DFT results

Within RPBE on r²SCAN geometries, one impact of a neutral 25 eV Xe atom on Br-terminated Si(100)-(2×1) (one Br per dimer atom) (incident along the normal, aimed at a point 0.1 Å from the highest Si atom, on a line that passes 0.77 Å from Br 2.1 Å above the top and 0.10 Å from Si at the top, slab at 0 K) (remark: not checked against measurements; one trajectory, not a mean) is found to have a lasting energy change (of the relaxed slab and whatever left it, at rest, over the untouched slab and the free projectile) of 5.62 eV.